Simulation summary

LC-ωPBE-D3(BJ)/SMD//B3LYP-D4 run on aqueous cleavage of the Si-O bond of Si(OSiH3)3-OH (a cluster model of SiO2) by OH⁻, microsolvated by 3 extra waters, 1 mol/L etchant, associative route (remark: this method missed its lab check) finished: relative Gibbs energy of the pre-reactive complex (25 °C, separated reactants as zero) = -18.7 kJ/mol, Gibbs energy change at 25 °C on going from the separated reactants to transition state 1 (Si-O formation accompanied by 2 H transfers) = 54.6 kJ/mol, relative Gibbs energy of the intermediate adduct (25 °C, separated reactants taken as zero) = 3.9 kJ/mol, free energy of the second transition state (Si–O bond breaking and 2 hydrogen transfers) with respect to the isolated reactants at 25 °C = 54.5 kJ/mol, ΔG(separated reactants → product complex) at 25 °C = -20.5 kJ/mol
r2SCAN+rVV10 run on (0001)-oriented wurtzite-type Ga0.67Sc0.33N between N-terminated WN(0001) electrodes at zero bias, 8-cation-layer monodomain film, minority cations ordered in zigzag chains, sharp interfaces, NiAs-structure WN electrodes strained to the film lattice (remark: not checked against measurements) finished: minor principal strain imposed on the electrode to fit the film (positive in tension) = 1.3 %, electrode ε1 (higher principal value, matched to film, tensile +) = 1.3 %